1. CoHgS2 (R-3m, no. 166): PBEsol (remark: doubtful) average nearest-neighbor distance at the 2-coordinate Hg site 2.577 Å